With revPBE, we obtain for beta-Ti3Au (#223) a ΔH_f of -0.35 eV/atom.
Calculations on marcasite-type osmium diphosphide with rev-vdW-DF2 yield a ΔH_f of -0.54 eV/atom. In experiments on it, the formation enthalpy is -33 kcal/mol (298 K).
Calculations on full-Heusler Rh2MnGe with DFT-LDA yield a ΔH_f of -0.34 eV/atom.
With PBE0, we obtain for Ba2BiFeS5 (#62) a ΔH_f of -1.41 eV/atom.